Calculated properties

We ran r²SCAN+rVV10 on the (411) surface of RbIn5Te8 in I-4m2 (remark: may be polar) and found that its surface energy per unit area is 0.43 J/m^2.

We ran r²SCAN+rVV10 on a (011)-oriented surface of CsNdCuTe3 in Cmcm and found that its surface energy per unit area is 0.38 J/m^2.

We ran r²SCAN+rVV10 on a (001)-oriented surface of CaPb4Te5 in I4/m and found that its surface energy per unit area is 0.34 J/m^2.

We ran r²SCAN+U on a (10-17)-oriented surface of ilmenite-type MgMnO3 and found that its surface energy per unit area is 1.38 J/m^2.

We ran r²SCAN+rVV10 on a (112)-oriented surface of Hf2Au3 in I4/mmm and found that its surface energy per unit area is 1.80 J/m^2.

We ran r²SCAN+rVV10 on the (30-31) surface of BaHg2Te3 in P-62m and found that its surface energy per unit area is 0.27 J/m^2.

We ran r²SCAN+rVV10 on a (11-22)-oriented surface of Ga3AsS3 in P6_3mc (remark: may be polar) and found that its surface energy per unit area is 0.81 J/m^2.

When a (211)-oriented surface of SrAcGaTiO6 in P4/nmm is calculated with r2SCAN meta-GGA, the surface energy per unit area is 1.29 J/m^2.

When the (11-22) surface of MgHfTeO6 in P312 is calculated with r2SCAN meta-GGA, the surface energy per unit area is 1.51 J/m^2.

When a (110)-oriented surface of rock-salt BaTe is calculated with r2SCAN meta-GGA, the surface energy per unit area is 0.45 J/m^2.

When a (100)-oriented surface of FeTlAlH6 in C2/m (spin polarisation off) is calculated with r²SCAN+rVV10, the surface energy per unit area is 0.20 J/m^2.

We ran r2SCAN meta-GGA on a (101)-oriented surface of Cs5KTi2O7 in P2_1 and found that its surface energy per unit area is 0.22 J/m^2.